Computed values

We ran RPBE on Al at the Σ3 symmetric tilt boundary with (112) boundary plane and [1-10] tilt axis in fcc Ir (solute coverage of one atom per 0.72 nm²) (remark: the same calculation in r2SCAN missed its lab check) and found that its ΔE_seg for the most stable segregation site, bulk Ir substitutional reference (negative = attractive) is -0.08 eV.